First-principles data

compound & symmetry & theory & result \\
\hline
Sc$_{4}$Ru$_{3}$Au intermetallic & P4/mmm, #123 & DFT-r2SCAN & λ at the reflectance dip 460 nm; reflectance at the local minimum of the reflection spectrum 38 % \\
YZnCl5 & C2/c & r2SCAN+rVV10 & ⟨V$_{Bader}$⟩(Y) 14.0 Å3; ⟨V$_{Bader}$⟩(Zn) 11.9 Å3; ⟨V$_{Bader}$⟩(Cl) 31.8 Å3 \\
CsMnScSe$_{3}$ (cesium manganese scandium selenide) & Cmcm, #63 & DFT-r2SCAN & Néel temperature 148 K; mean-field ordering temperature 315 K; Curie-Weiss temperature θ$_{CW}$ -391 K; magnon bandwidth 38 meV; maximum spin wave speed c$_{max}$ 23 km s⁻¹ \\
Sc$_{2}$NiAl intermetallic & P4/mmm, #123 & DFT-r2SCAN & average Bader charge of Sc 1.41 e; average Bader charge of Ni -1.64 e; average Bader charge of Al -1.19 e \\
LaPt$_{5}$ intermetallic & P6/mmm, #191 & DFT-r2SCAN & plasma frequency 4.85 eV; v$_{F}$,rms 5.06 ×10⁵ m/s; ρλ 11.1 ×10⁻¹⁶ Ω m²; ħω_p,min 4.13 eV; largest principal plasma frequency 6.03 eV; ρλ product along the best axis 7.29 ×10⁻¹⁶ Ω m² \\
Ca$_{2}$Pt$_{4}$Si$_{3}$As & P$\bar{4}$m2, #115 & DFT-r2SCAN & ε$_{2}$ at 3 eV excluding the intraband (Drude) term 5.9; ε$_{2}$ at 5 eV excluding the intraband (Drude) term 6.3 \\
K$_{2}$Ce$_{2}$PuSe$_{6}$ (potassium cerium plutonium selenide) & C2/m, #12 & r2SCAN+rVV10 & minimum plutonium–selenium bond distance d$_{min}$ 2.89 Å; minimum cerium–selenium bond distance d$_{min}$ 2.92 Å; minimum potassium–selenium bond distance d$_{min}$ 3.32 Å \\
Ca$_{3}$Pm$_{2}$UN$_{6}$ (calcium promethium uranium nitride) & C2/m, #12 & DFT-r2SCAN & V$_{zz}$ at the U nucleus 6.03 ×10²¹ V/m²; U-site field-gradient asymmetry parameter 0.49 \\